{"formula": "tetragonal Bi2O2Se", "sg": "I4/mmm", "xc": "HSE06", "theoretical widest gap near the Fermi level [eV]": 1.105, "theoretical gap between filled and empty levels [eV]": 1.105}
{"formula": "orthorhombic ordered W0.25Mo0.75C", "sg": "Pmn21", "case": "(100) face, 7.2 Å thick film", "xc": "r2SCAN", "remark": "doubtful: the k-mesh, or the interpolation on it, may be too coarse", "density of states within about 0.2 eV of the Fermi level [states/eV per atom]": 0.365}
{"formula": "rhombohedral Co-Ag-Cu compound CoAgCu5", "sg": "R3m", "xc": "PBEsol", "volume [Å³ per atom]": 12.1}
{"formula": "B11 TiAu", "sg": "P4/nmm", "case": "Co substituting for Ti, 1 in 16", "xc": "r2SCAN", "lattice constant a [Å]": 3.325, "lattice constant c [Å]": 6.053, "mean distance from the doped site to its 14 nearest neighbours [Å]": 2.956, "change in volume per atom [%]": -0.565}
{"formula": "Cs4Au2Cu2TeSe2S", "sg": "P1", "xc": "r2SCAN", "energy of formation [eV per atom]": -0.86}
{"formula": "orthorhombic potassium copper sulfide (KCuS)", "sg": "Pnma", "case": "(001) face, 15.5 Å thick film", "xc": "PBEsol+D3", "electron affinity [eV]": 1.95}
{"formula": "tetragonal ordered LiBr0.5I0.5", "sg": "I-42d", "xc": "SevenNet-l3i5 (machine-learned potential)", "elastic constant C44 [GPa]": 8.39, "Poisson's ratio (Hill average)": 0.334, "longitudinal speed of sound in a polycrystal [km/s]": 2.709, "transverse speed of sound in a polycrystal [km/s]": 1.351, "elastic Debye temperature [K]": 145.7}
{"formula": "tetragonal cesium ruthenium oxide (Cs4RuO4)", "sg": "I4/m", "case": "(100) face, 12.8 Å thick film", "xc": "HISS", "remark": "not the ground state", "ionization potential [eV]": 3.07}
{"formula": "monoclinic Co-Pd-Ni compound CoPdNi3", "sg": "Cm", "case": "(010) face, 6.4 Å thick film", "xc": "EAM (force field)", "surface energy [J/m²]": 1.95}
{"formula": "monoclinic strontium vanadium oxide (SrV2O6)", "sg": "C2/m", "xc": "PBEsol", "remark": "doubtful", "mean electron mass [electron masses]": 1.83}
{"formula": "tetragonal Ti-Ta-Co-Al compound TiTaCo2Al4", "sg": "P4mm", "case": "neutral point defect Ti_Ta, 32-atom supercell, referenced to the pure elements", "xc": "r2SCAN", "defect formation energy [eV]": -0.46}
{"formula": "triclinic Pb2CdS2Se", "sg": "P1", "xc": "PBEsol", "remark": "doubtful: it relaxed to a cell whose proportions differ from the given one's by over 8%", "bulk modulus [GPa]": 40}
{"formula": "hexagonal cobalt phosphide (Co7P4)", "sg": "P-6m2", "case": "neutral point defect Vac_P (8-fold site), 33 atoms/cell", "xc": "PBEsol", "mean outward shift of the defect site's first shell of neighbours [Å]": -0.226, "largest shift of a host atom [Å]": 0.870}
{"formula": "monoclinic palladium indium fluoride (Pd2InF8)", "sg": "C2/m", "case": "point defect Cl_F (site 3 of 3), 1 in every 24 substituted", "xc": "r2SCAN", "density of states within about 0.4 eV of the Fermi level [states/eV per atom]": 0.237}
{"formula": "tetragonal barium platinum arsenide (BaPt2As2)", "sg": "I4/mmm", "case": "(100) face, 6.7 Å thick film", "xc": "HSEsol", "theoretical band gap [eV]": 0.00}
{"formula": "Co7Ga", "sg": "Fm-3m", "case": "Al substituting for Ga, 1 in 4", "xc": "r²SCAN+rVV10", "density of states within about 0.4 eV of the Fermi level [states/eV per atom]": 0.759, "spin polarisation near the Fermi level [%]": -64.02, "net spin moment of the cell [μB]": 47.35, "largest spin moment on one atom [μB]": 1.915}